Simulation summary

| formula | case | method | remark | lower limit of log10 of the uptake rate on Cu(111) over that on aminated cristobalite (150 °C) | lower limit of log10 of the uptake rate on Cu(111) over that on aminated cristobalite (250 °C) | lower limit of log10 of the uptake rate on Cu(111) over that on aminated cristobalite (350 °C) | upper limit of log10 of the uptake rate on Cu(111) over that on aminated cristobalite (150 °C) | upper limit of log10 of the uptake rate on Cu(111) over that on aminated cristobalite (250 °C) | upper limit of log10 of the uptake rate on Cu(111) over that on aminated cristobalite (350 °C) |
|---|---|---|---|---|---|---|---|---|---|
| bare Cu(111) versus α-cristobalite SiO2(101) with 4.9 NH2 per nm² | initial uptake of HfCl4 with no inhibitor, P_prec = 10 Pa | transition-state theory on rev-vdW-DF2//r2SCAN+rVV10 (no better than guessing on published processes) | this method missed its lab check on sticking probabilities; first steps on ideal surfaces, not a film's selectivity; the limits are for a further step that takes 1 s or no time; the slab has a lower form; this approach missed its lab check on selectivity; uptake on aminated cristobalite may be too high | -8.8 | -7.1 | -7.6 | 2.4 | 3 | 3.4 |